Simulation summary

Within transition-state theory on r2SCAN+rVV10, the reaction C4H9S* → C4H9* + S* at a full inhibitor layer of butanethiol (bound by BuSH → C4H9S* + ½ H2; 6.1 per nm²) on Co(0001) (clean surface) (1.47 nm² cell) (remark: this method missed its lab check on layers' densities and losses; other bonds change too) is found to have an Arrhenius activation energy for the forward reaction (250 °C) of 0.94 eV, a log10 of the forward pre-exponential factor (in s⁻¹) at 250 °C of 13.2, a log10 of the forward rate constant in s⁻¹ at 250 °C of 4.1 and a log10(r_fwd / s⁻¹) per site at 250 °C, reverse reaction neglected of 4.1.
The reaction C6H5FN* + H* → FC6H4NH2 at a full inhibitor layer of FC6H4NH2 (bound by FC6H4NH2 + OH* → C6H5NF* + H2O; 3.6 per nm²) on amorphous Al₂O₃ film surface with an areal OH density of 7.2/nm² (1.11 nm² cell) was studied in transition-state theory on optB88-vdW//r2SCAN+rVV10 (remark: r2SCAN+rVV10 missed its lab check on layers' densities and losses; one patch of a glass that a learned potential made; the slab has a lower form), where its Arrhenius activation energy for the forward reaction (250 °C) equals 0.72 eV, its log10 of the forward rate constant in s⁻¹ at 250 °C equals 5.9, its log10 of the reverse rate constant in s⁻¹ at 250 °C equals 8.1, its Arrhenius activation energy of the gaseous product's desorption step, 250 °C equals 1.17 eV and its log10[k_des(product) (s⁻¹)] at 250 °C equals 7.1.
Within transition-state theory on rev-vdW-DF2//r2SCAN+rVV10, the reaction C2H5O* → C2H5* + O* at a full inhibitor layer of ethanol (bound by EtOH → C2H5O* + ½ H2; 6.7 per nm²) on W(110) (clean surface) (1.48 nm² cell) (remark: r2SCAN+rVV10 missed its lab check on layers' densities and losses; a lower path may exist) is found to have an Arrhenius activation energy for the forward reaction (250 °C) of 0.75 eV and a log10 of the forward rate constant in s⁻¹ at 250 °C of 6.1.
The reaction C2F3O2* → CF3* + CO2 at a full inhibitor layer of CF3COOH (bound by CF3COOH → C2O2F3* + ½ H2; 6.1 per nm²) on bare Cu(111) (1.48 nm² cell) was studied in transition-state theory on r2SCAN+rVV10 (remark: this method missed its lab check on layers' densities and losses; other bonds change too; with estimated vibrations), where its Arrhenius activation energy for the forward reaction (250 °C) equals 2.62 eV, its log10 of the forward pre-exponential factor (in s⁻¹) at 250 °C equals 13.2, its log10 of the forward rate constant in s⁻¹ at 250 °C equals -12.1 and its log10 of the reverse rate constant in s⁻¹ at 250 °C equals 7.3.
Within transition-state theory on HSE06-D3(BJ)//r2SCAN+rVV10, the reaction C4H11O3Si* + H* → Si(nBu)(OH)3 at a full inhibitor layer of butyltrihydroxysilane (bound by Si(nBu)(OH)3 + H* → SiC4H11O2* + H2O; 2.8 per nm²) on amorphous SiO₂ film surface with an areal OH density of 4.1/nm² (1.45 nm² cell) (remark: r2SCAN+rVV10 missed its lab check on layers' densities and losses; a higher saddle may lie on the way; one patch of a glass that a learned potential made; the saddle covers only part of the step; the slab has a lower form) is found to have an Arrhenius activation energy for the forward reaction (250 °C) of 1.88 eV, a log10 of the forward rate constant in s⁻¹ at 250 °C of -4.2 and a log10 of the reverse rate constant in s⁻¹ at 250 °C of 10.4.
Within transition-state theory on ωB97M-V//r2SCAN+rVV10, the reaction C4H10O3P* + H* → BuPO3H2 at a full inhibitor layer of butylphosphonic acid (bound by BuPO3H2 + OH* → PC4H10O3* + H2O; 3.3 per nm²) on amorphous HfO₂ film surface with an areal OH density of 6.7/nm² (1.19 nm² cell) (remark: r2SCAN+rVV10 missed its lab check on layers' densities and losses; an unconfirmed saddle; one patch of a glass that a learned potential made; other bonds change too; with estimated vibrations) is found to have an Arrhenius activation energy for the forward reaction (250 °C) of 0.82 eV and a log10 of the forward rate constant in s⁻¹ at 250 °C of 5.9.
Within transition-state theory on rev-vdW-DF2//r2SCAN+rVV10, the reaction C4H11O3Si* + H* → C4H10 + H2O3Si* at a full inhibitor layer of butyltrihydroxysilane (bound by Si(nBu)(OH)3 + NH2* → SiC4H11O3* + NH3; 3.4 per nm²) on amorphous Si3N4 with 4.3 NH2 and 4.3 NH per nm² (1.16 nm² cell) (remark: r2SCAN+rVV10 missed its lab check on layers' densities and losses; its edge-sharing tetrahedra may be unusually reactive; one patch of a glass that a learned potential made; the slab has a lower form) is found to have an Arrhenius activation energy for the forward reaction (250 °C) of 2.94 eV, a log10 of the forward rate constant in s⁻¹ at 250 °C of -16.1 and a log10 of the reverse rate constant in s⁻¹ at 250 °C of -19.0.
The reaction C6H6N* + H* → aniline at a full inhibitor layer of aniline (bound by aniline + OH* → C6H6N* + H2O; 4.3 per nm²) on amorphous InGaZnO₄ film surface with an areal OH density of 6.9/nm² (1.16 nm² cell) was studied in transition-state theory on HSE06-D3(BJ)//r2SCAN+rVV10 (remark: r2SCAN+rVV10 missed its lab check on layers' densities and losses; one patch of a glass that a learned potential made; the slab has a lower form), where its Arrhenius activation energy for the forward reaction (250 °C) equals 1.50 eV, its log10 of the forward rate constant in s⁻¹ at 250 °C equals -1.1, its log10 of the reverse rate constant in s⁻¹ at 250 °C equals 3.7, its Arrhenius activation energy of the gaseous product's desorption step, 250 °C equals 0.88 eV and its log10[k_des(product) (s⁻¹)] at 250 °C equals 9.7.
Within transition-state theory on r2SCAN+rVV10, the reaction C3H9OSi* + H* → C3H10OSi at a full inhibitor layer of (dimethylamino)trimethylsilane (bound by SiMe3(NMe2) + H* → SiC3H9* + C2H7N; 2.7 per nm²) on a-MoO₃ with 4.1 OH/nm² (Mo native oxide model) (1.46 nm² cell) (remark: this method missed its lab check on layers' densities and losses; an approximate top, which may be no true saddle; one patch of a glass that a learned potential made; with estimated vibrations) is found to have an Arrhenius activation energy for the forward reaction (250 °C) of 1.13 eV, a log10 of the forward pre-exponential factor (in s⁻¹) at 250 °C of 13.5, a log10 of the forward rate constant in s⁻¹ at 250 °C of 2.6 and a log10 of the reverse rate constant in s⁻¹ at 250 °C of 7.4.
Within transition-state theory on rev-vdW-DF2//r2SCAN+rVV10, the reaction C2F3O2* → CF3* + CO2 at a full inhibitor layer of CF3COOH (bound by CF3COOH → C2O2F3* + ½ H2; 6.3 per nm²) on Ru(0001) (clean surface) (1.57 nm² cell) (remark: r2SCAN+rVV10 missed its lab check on layers' densities and losses; other bonds change too; with estimated vibrations) is found to have an Arrhenius activation energy for the forward reaction (250 °C) of 1.97 eV, a log10 of the forward rate constant in s⁻¹ at 250 °C of -5.8 and a log10 of the reverse rate constant in s⁻¹ at 250 °C of 8.3.
Within transition-state theory on HSE06-D3(BJ)//r2SCAN+rVV10, the reaction C4H9S* + H* → BuSH at a full inhibitor layer of butanethiol (bound by BuSH + OH* → C4H9S* + H2O; 3.0 per nm²) on hydroxylated m-ZrO₂(1̄11) surface (4.5 bridging OH/nm²) (1.33 nm² cell) (remark: r2SCAN+rVV10 missed its lab check on layers' densities and losses) is found to have an Arrhenius activation energy for the forward reaction (250 °C) of 0.96 eV, a log10 of the forward rate constant in s⁻¹ at 250 °C of 3.9, a log10 of the reverse rate constant in s⁻¹ at 250 °C of 12.7, an Arrhenius activation energy of the gaseous product's desorption step, 250 °C of 1.09 eV and a log10[k_des(product) (s⁻¹)] at 250 °C of 7.3.